{"formula": "an isolated pair of neutral Mg and Br atoms", "case": "lowest electronic state found, head-on collision, by centre-of-mass energy", "xc": "scalar-relativistic LDA", "remark": "not checked against measurements", "minimum internuclear distance at a collision energy of 3000 eV [Å]": 0.3116}
{"formula": "Ne–Sn pair (neutral atoms, isolated)", "case": "lowest state found, impact parameter b = 0, vs. E_cm", "xc": "scalar-relativistic LDA", "remark": "not checked against measurements", "minimum internuclear distance at a collision energy of 1000 eV [Å]": 0.4968, "minimum internuclear distance at a collision energy of 3000 eV [Å]": 0.3278}
{"formula": "F–La pair (neutral atoms, isolated)", "case": "lowest state found, impact parameter b = 0, vs. E_cm", "xc": "scalar-relativistic PBE0", "remark": "not checked against measurements", "minimum internuclear distance at a collision energy of 1 eV [Å]": 1.455, "minimum internuclear distance at a collision energy of 3 eV [Å]": 1.411, "minimum internuclear distance at a collision energy of 10 eV [Å]": 1.301, "minimum internuclear distance at a collision energy of 30 eV [Å]": 1.138, "minimum internuclear distance at a collision energy of 100 eV [Å]": 0.927, "minimum internuclear distance at a collision energy of 300 eV [Å]": 0.721}
{"formula": "Cl–Zn pair (neutral atoms, isolated)", "case": "lowest state found, impact parameter b = 0, vs. E_cm", "xc": "scalar-relativistic CCSD(T)", "remark": "not checked against measurements", "minimum internuclear distance at a collision energy of 1 eV [Å]": 1.664, "minimum internuclear distance at a collision energy of 3 eV [Å]": 1.578, "minimum internuclear distance at a collision energy of 10 eV [Å]": 1.409, "minimum internuclear distance at a collision energy of 30 eV [Å]": 1.194, "minimum internuclear distance at a collision energy of 100 eV [Å]": 0.920, "minimum internuclear distance at a collision energy of 300 eV [Å]": 0.701}
{"formula": "Al–Ti pair (neutral atoms, isolated)", "case": "lowest state found, impact parameter b = 0, vs. E_cm", "xc": "scalar-relativistic r²SCAN", "remark": "not checked against measurements", "minimum internuclear distance at a collision energy of 300 eV [Å]": 0.650, "minimum internuclear distance at a collision energy of 1000 eV [Å]": 0.4282, "minimum internuclear distance at a collision energy of 3000 eV [Å]": 0.2738}
{"formula": "Zn–I pair (neutral atoms, isolated)", "case": "lowest state found, impact parameter b = 0, vs. E_cm", "xc": "scalar-relativistic ωB97M-V", "remark": "not checked against measurements", "minimum internuclear distance at a collision energy of 1 eV [Å]": 1.972, "minimum internuclear distance at a collision energy of 3 eV [Å]": 1.852, "minimum internuclear distance at a collision energy of 10 eV [Å]": 1.640, "minimum internuclear distance at a collision energy of 30 eV [Å]": 1.396, "minimum internuclear distance at a collision energy of 100 eV [Å]": 1.117, "minimum internuclear distance at a collision energy of 300 eV [Å]": 0.885}
{"formula": "Ti–Cd pair (neutral atoms, isolated)", "case": "lowest state found, impact parameter b = 0, vs. E_cm", "xc": "scalar-relativistic Hartree-Fock", "remark": "not checked against measurements", "minimum internuclear distance at a collision energy of 3 eV [Å]": 2.181, "minimum internuclear distance at a collision energy of 10 eV [Å]": 1.762, "minimum internuclear distance at a collision energy of 30 eV [Å]": 1.423, "minimum internuclear distance at a collision energy of 100 eV [Å]": 1.089, "minimum internuclear distance at a collision energy of 300 eV [Å]": 0.830, "minimum internuclear distance at a collision energy of 1000 eV [Å]": 0.603}
{"formula": "Ba–W pair (neutral atoms, isolated)", "case": "lowest state found, impact parameter b = 0, vs. E_cm", "xc": "scalar-relativistic MP2", "remark": "not checked against measurements; lacks spin-orbit coupling, which matters here", "minimum internuclear distance at a collision energy of 10 eV [Å]": 1.760, "minimum internuclear distance at a collision energy of 30 eV [Å]": 1.544, "minimum internuclear distance at a collision energy of 100 eV [Å]": 1.268}
{"formula": "Rh–Re pair (neutral atoms, isolated)", "case": "lowest state found, impact parameter b = 0, vs. E_cm", "xc": "scalar-relativistic ωB97M-V", "remark": "not checked against measurements", "minimum internuclear distance at a collision energy of 300 eV [Å]": 0.951, "minimum internuclear distance at a collision energy of 1000 eV [Å]": 0.725, "minimum internuclear distance at a collision energy of 3000 eV [Å]": 0.533}
{"formula": "Kr–Lu pair (neutral atoms, isolated)", "case": "lowest state found, impact parameter b = 0, vs. E_cm", "xc": "scalar-relativistic r²SCAN", "remark": "not checked against measurements", "minimum internuclear distance at a collision energy of 1000 eV [Å]": 0.678, "minimum internuclear distance at a collision energy of 3000 eV [Å]": 0.501}
{"formula": "H–Br pair (neutral atoms, isolated)", "case": "lowest state found, impact parameter b = 0, vs. E_cm", "xc": "scalar-relativistic r²SCAN", "remark": "not checked against measurements", "minimum internuclear distance at a collision energy of 1000 eV [Å]": 0.1702, "minimum internuclear distance at a collision energy of 3000 eV [Å]": 0.0887}
{"formula": "As–I pair (neutral atoms, isolated)", "case": "lowest state found, impact parameter b = 0, vs. E_cm", "xc": "scalar-relativistic Hartree-Fock", "remark": "not checked against measurements", "minimum internuclear distance at a collision energy of 1000 eV [Å]": 0.671, "minimum internuclear distance at a collision energy of 3000 eV [Å]": 0.4724}
{"formula": "Li–Cr pair (neutral atoms, isolated)", "case": "lowest state found, impact parameter b = 0, vs. E_cm", "xc": "scalar-relativistic LDA", "remark": "not checked against measurements", "minimum internuclear distance at a collision energy of 1000 eV [Å]": 0.2568, "minimum internuclear distance at a collision energy of 3000 eV [Å]": 0.1442}
{"formula": "As–Re pair (neutral atoms, isolated)", "case": "lowest state found, impact parameter b = 0, vs. E_cm", "xc": "scalar-relativistic MP2", "remark": "not checked against measurements", "minimum internuclear distance at a collision energy of 1000 eV [Å]": 0.670}
{"formula": "S–Xe pair (neutral atoms, isolated)", "case": "lowest state found, impact parameter b = 0, vs. E_cm", "xc": "scalar-relativistic PBE0", "remark": "not checked against measurements", "minimum internuclear distance at a collision energy of 1 eV [Å]": 2.145, "minimum internuclear distance at a collision energy of 3 eV [Å]": 1.928, "minimum internuclear distance at a collision energy of 10 eV [Å]": 1.682, "minimum internuclear distance at a collision energy of 30 eV [Å]": 1.435, "minimum internuclear distance at a collision energy of 100 eV [Å]": 1.134, "minimum internuclear distance at a collision energy of 300 eV [Å]": 0.843}
{"formula": "Cr–Cs pair (neutral atoms, isolated)", "case": "lowest state found, impact parameter b = 0, vs. E_cm", "xc": "scalar-relativistic CCSD(T)", "remark": "not checked against measurements; less sure, as one determinant describes the pair poorly", "minimum internuclear distance at a collision energy of 1 eV [Å]": 2.303, "minimum internuclear distance at a collision energy of 3 eV [Å]": 2.050, "minimum internuclear distance at a collision energy of 30 eV [Å]": 1.443, "minimum internuclear distance at a collision energy of 300 eV [Å]": 0.874}
{"formula": "Ti–Se pair (neutral atoms, isolated)", "case": "lowest state found, impact parameter b = 0, vs. E_cm", "xc": "scalar-relativistic Hartree-Fock", "remark": "not checked against measurements", "minimum internuclear distance at a collision energy of 1000 eV [Å]": 0.541, "minimum internuclear distance at a collision energy of 3000 eV [Å]": 0.3777}
{"formula": "B–F pair (neutral atoms, isolated)", "case": "lowest state found, impact parameter b = 0, vs. E_cm", "xc": "scalar-relativistic r²SCAN", "remark": "not checked against measurements", "minimum internuclear distance at a collision energy of 1 eV [Å]": 0.897, "minimum internuclear distance at a collision energy of 3 eV [Å]": 0.872, "minimum internuclear distance at a collision energy of 10 eV [Å]": 0.809, "minimum internuclear distance at a collision energy of 30 eV [Å]": 0.705, "minimum internuclear distance at a collision energy of 100 eV [Å]": 0.548, "minimum internuclear distance at a collision energy of 300 eV [Å]": 0.3757}
{"formula": "O–Pt pair (neutral atoms, isolated)", "case": "lowest state found, impact parameter b = 0, vs. E_cm", "xc": "scalar-relativistic PBE0", "remark": "not checked against measurements", "minimum internuclear distance at a collision energy of 300 eV [Å]": 0.688, "minimum internuclear distance at a collision energy of 1000 eV [Å]": 0.4896, "minimum internuclear distance at a collision energy of 3000 eV [Å]": 0.3316}
{"formula": "Al–Hf pair (neutral atoms, isolated)", "case": "lowest state found, impact parameter b = 0, vs. E_cm", "xc": "scalar-relativistic CCSD(T)", "remark": "not checked against measurements; lacks spin-orbit coupling, which matters here; less sure, as one determinant describes the pair poorly", "minimum internuclear distance at a collision energy of 1 eV [Å]": 2.010, "minimum internuclear distance at a collision energy of 3 eV [Å]": 1.857}
{"formula": "Ti–Pd pair (neutral atoms, isolated)", "case": "lowest state found, impact parameter b = 0, vs. E_cm", "xc": "scalar-relativistic PBE0", "remark": "not checked against measurements", "minimum internuclear distance at a collision energy of 1000 eV [Å]": 0.595, "minimum internuclear distance at a collision energy of 3000 eV [Å]": 0.4096}
{"formula": "Cu–Ru pair (neutral atoms, isolated)", "case": "lowest state found, impact parameter b = 0, vs. E_cm", "xc": "scalar-relativistic PBE0", "remark": "not checked against measurements", "minimum internuclear distance at a collision energy of 1 eV [Å]": 1.823, "minimum internuclear distance at a collision energy of 3 eV [Å]": 1.714, "minimum internuclear distance at a collision energy of 10 eV [Å]": 1.523, "minimum internuclear distance at a collision energy of 30 eV [Å]": 1.293, "minimum internuclear distance at a collision energy of 100 eV [Å]": 1.041, "minimum internuclear distance at a collision energy of 300 eV [Å]": 0.817}
{"formula": "Mg–Hf pair (neutral atoms, isolated)", "case": "lowest state found, impact parameter b = 0, vs. E_cm", "xc": "scalar-relativistic MP2", "remark": "not checked against measurements; lacks spin-orbit coupling, which matters here", "minimum internuclear distance at a collision energy of 3 eV [Å]": 2.067, "minimum internuclear distance at a collision energy of 10 eV [Å]": 1.637, "minimum internuclear distance at a collision energy of 30 eV [Å]": 1.322, "minimum internuclear distance at a collision energy of 100 eV [Å]": 1.015}
{"formula": "Ir–Hg pair (neutral atoms, isolated)", "case": "lowest state found, impact parameter b = 0, vs. E_cm", "xc": "scalar-relativistic r²SCAN", "remark": "not checked against measurements; lacks spin-orbit coupling, which matters here", "minimum internuclear distance at a collision energy of 1 eV [Å]": 2.154, "minimum internuclear distance at a collision energy of 3 eV [Å]": 2.019, "minimum internuclear distance at a collision energy of 10 eV [Å]": 1.803, "minimum internuclear distance at a collision energy of 30 eV [Å]": 1.563, "minimum internuclear distance at a collision energy of 100 eV [Å]": 1.284}